When Va_Ru× (site 2 of 2) in orthorhombic Zr2Ru3PdSi3 (Amm2) (36-atom supercell) is calculated with HSE06, the electronic density of states near the Fermi level (within about 0.4 eV) is 0.353 states/eV per atom.
When Br_S (site 3 of 7) in trigonal TaMo3S7Se (P3m1) (1/28 substitution) is calculated with HSE06+D3(BJ), the electronic density of states near the Fermi level (within about 0.4 eV) is 0.088 states/eV per atom.
When Co substituting for Rh in Sr2Rh2Ga3 (C2/m) (1 in 8) is calculated with PBEsol (remark: doubtful: the cells may differ in a second way, such as a distortion that only some of them made, so their differences needn't come from the stated change), the electronic density of states near the Fermi level (within about 0.4 eV) is 0.466 states/eV per atom.
We ran r2SCAN on a neutral Ge vacancy (site 1 of 3) in ScGe2 (C2/c) (48-atom cell) and found that its electronic density of states near the Fermi level (within about 0.4 eV) is 0.413 states/eV per atom.
We ran PBEsol on hexagonal PdGaO2 (P6_3/mmc) and found that its electronic density of states near the Fermi level (within about 0.4 eV) is 0.172 states/eV per atom.
We ran r2SCAN on Ge_Fe× (next to 1 Co, 9 Fe and 4 Ge) in rhombohedral Fe4CoGe2 (R-3m) (28-atom supercell) and found that its electronic density of states near the Fermi level (within about 0.4 eV) is 0.548 states/eV per atom, its near-E_F spin polarization is -37.48 %, its total magnetic moment per cell is 41.09 μ_B and its max. atomic spin moment m_s is 2.827 μ_B.
When orthorhombic Au5SnAs2 (Immm) is calculated with r2SCAN, the electronic density of states near the Fermi level (within about 0.4 eV) is 0.376 states/eV per atom.
When a neutral Al vacancy (site 1 of 3) in Sr2CaAl9 (R-3m) (48-atom cell) is calculated with HSE06, the electronic density of states near the Fermi level (within about 0.4 eV) is 0.332 states/eV per atom.